With transition-state theory on optB88-vdW//r2SCAN+rVV10, we obtain for the reaction O-[C8H11O2Si]* + Hf(NMe2)4 → O-Hf(NMe2)3* + [C8H11O2Si]NMe2 (Hf(NMe2)4 = tetrakis(dimethylamido)hafnium) at a full inhibitor layer of trimethoxy(phenyl)silane (bound by SiPh(OMe)3 + H* → SiC8H11O2* + CH4O; 2.1 per nm²), less one molecule per cell, on a-SiO2 slab with 4.1 surface OH per nm² (lateral cell area 1.45 nm², under 10 Pa of gas) (remark: not checked against measurements; from a constrained structure, not a true saddle; one patch of a glass that a learned potential made; the reference layer relaxed to a lower form; the slab has a lower form; with estimated vibrations) a log10 of the net rate per site in s⁻¹, ignoring competing reactions (150 °C) of -3.3, a log10 of the net rate per site in s⁻¹, ignoring competing reactions (250 °C) of -3.4 and a log10 of the net rate per site in s⁻¹, ignoring competing reactions (350 °C) of -3.5.
With r2SCAN+rVV10, we obtain for the reaction [I]* + Ru(EtCp)2 → EtCp* + [I]Ru(EtCp) (Ru(EtCp)2 = bis(ethylcyclopentadienyl)ruthenium) at a full inhibitor layer of iodoethane (bound by EtI → C2H5* + I*; 2.7 per nm²), less one molecule per cell, on bare (111) face of copper (1.48 nm² surface unit cell) (remark: not checked against measurements) a reaction energy (from the separated reactants to the separated products) of 2.55 eV.
Calculations on GaMe3 adsorbed on amorphous Si3N4 with 4.3 NH2 and 4.3 NH per nm² (molecular adsorption, coverage 0.86 nm⁻²) with r2SCAN+rVV10 (remark: one small patch, and a learned potential made the glass; the surface is metastable, as it has a lower form) yield a deformation energy of the surface of 0.22 eV, a deformation energy of the adsorbate of 0.37 eV, an interaction energy of the deformed adsorbate and surface of -1.85 eV and a nonlocal dispersion term of the adsorption energy of -0.40 eV.
With r2SCAN+rVV10, we obtain for pseudomorphic Ni on fcc Co(100) a biaxial misfit strain (positive if stretched) (against its own fcc (100)) of 1.1 %.
With r2SCAN+rVV10, we obtain for a surface Ir atom (bonded to 9 Ir, and to B of the adsorbate; 0.1 Å above the adsorbate-free surface's top heavy atom) beside reacted BCl3 (split into BCl2 (on Ir) and Cl (on Ir)) on bare Ir(111) (coverage 0.98 per nm²) (remark: other products may be lower) a shortest bond length Ir-Ir of 2.69 Å, a longest bond length Ir-Ir of 2.79 Å and a bond length Ir-B (to the adsorbate) of 1.99 Å.
With r2SCAN meta-GGA, we obtain for a Rh dopant on an Al site in zinc-blende aluminium arsenide (remark: the spin is unsure) a unpaired electrons (charge +2) of 0.0 and a unpaired electrons (charge +1) of 1.
Calculations on a Ti dopant on a Hf site adjacent to the N interstitial in monoclinic hafnium dioxide in P21/c, no. 14 (ground-state structure at each charge state q) with HSE06 hybrid DFT (remark: not checked against measurements) yield a transition level above valence band (+1/-1) of 2.66 eV, a pressure coefficient of the transition level's height above the valence band (+1/-1) of 18 meV/GPa and a pressure coefficient of the transition level's depth below the conduction band (+1/-1) of -18 meV/GPa.
Calculations on N in an interstitial site at the commensurate NiAl(110)/3C-SiC(111) interface with Si termination on the SiC side (interfacial solute density of one atom per 1.16 nm², 10:14 surface cells in coincidence at 10.9°, SiC side strained by 1.4% and -0.6%) with r2SCAN meta-GGA (remark: not checked against measurements; an idealized interface, with no sites tried inside the SiC; includes a transfer of charge that parted faces wouldn't have) yield a free-surface segregation energy from an interstitial site in bulk NiAl (negative if bound) (solute on the SiC fracture surface) of -2.67 eV.
Calculations on CHCHCHCCH* → CHCHCCH* + CH* on hex. MoSi2(10-11) (Si-term.) with RPBE//rev-vdW-DF2 yield an activation barrier from the adsorbed reactant of 1.50 eV.
With transition-state theory on r2SCAN+rVV10 (no better than guessing on published processes), we obtain for the initial uptake of (tert-butylimido)tris(dimethylamido)tantalum with no inhibitor on clean Ru(0001) compared with amorphous SiO2 with an OH density of 4.1 nm⁻² (under 10 Pa of precursor) (remark: this method missed its lab check on sticking probabilities; first steps on ideal surfaces, not a film's selectivity; one patch of a glass that a learned potential made; the slab has a lower form; this approach missed its lab check on selectivity; uptake on Ru(0001) may be too high) a log10 of the uptake rate on Ru(0001) over that on SiO2 (150 °C) of 0.0, a log10 of the uptake rate on Ru(0001) over that on SiO2 (250 °C) of 0.0 and a log10 of the uptake rate on Ru(0001) over that on SiO2 (350 °C) of 0.1.
With r2SCAN on PBEsol geometries, we obtain for Zr4Al3 (amorphous) (melt-and-quench method) (remark: a learned potential made the glass) a rough share of the projected density of states at the Fermi level (on Zr) of 94 % and a rough share of the projected density of states at the Fermi level (on Al) of 6 %.
With r2SCAN+rVV10, we obtain for O on Se's site in monoclinic As2Se3 in P21/c (on the 4e site with 2 As neighbours at a mean 2.41 Å) a Bader charge of the O atom (defect charge 0) of -1.16 e and a Bader charge of the O atom (defect charge -2) of -1.16 e.
With PBEsol on r2SCAN geometries, we obtain for an Ag dopant on a Ta site in cubic tantalum monocarbide in Fm-3m, no. 225 (chemical potentials bounded by the elemental phases or spontaneous vacancy formation, competing compounds not considered) (remark: not checked against measurements) a solution energy (Ta-rich, Ag from bulk Ag) of 4.90 eV and a solution energy (C-rich, Ag from bulk Ag) of 4.47 eV.
With RPBE//rev-vdW-DF2, we obtain for SiClCH3* on Si-terminated C54-TiSi2(111) (remark: the same calculation in rev-vdW-DF2 missed its lab check) a formation energy (against CH4(g), SiH4(g), HCl(g) and H2(g)) of -0.33 eV.
With ωB97M-V//r2SCAN+rVV10, we obtain for the ligand transfer F* + HCl → Cl* + HF, which hands Cl to a top Ga atom (originally bonded to 3 F and 2 O) on fluorinated β-Ga2O3(010), with 11.6 F per nm² (1.37 nm² cell) (remark: r2SCAN+rVV10 missed its lab check on barriers; a higher saddle may lie on the way; the saddle covers only a later part of the step; the saddle covers only part of the step; the saddle may be that of another motion; the surface is metastable, as it has a lower form) a reverse barrier (from the adsorbed products) of 0.75 eV.
Calculations on the gas-phase oxidative addition Pt(CH3)2(cod) + CH3OH → PtH(CH3O)(CH3)2(cod) (cod: 1,5-cyclooctadiene) with transition-state theory with Eckart tunneling on r2SCAN-D4//ωB97X-D3(BJ) (remark: the same calculation in ωB97M-V missed its lab check on rates; part of the path wasn't followed, so the barrier may be higher; may be far slower at low pressure) yield a log10 of the rate constant in cm³ molecule⁻¹ s⁻¹ (100 °C, high-pressure limit) of -37.2, a log10 of the rate constant in cm³ molecule⁻¹ s⁻¹ (200 °C, high-pressure limit) of -32.3, a log10 of the rate constant in cm³ molecule⁻¹ s⁻¹ (300 °C, high-pressure limit) of -29.1 and a log10 of the rate constant in cm³ molecule⁻¹ s⁻¹ (400 °C, high-pressure limit) of -26.8.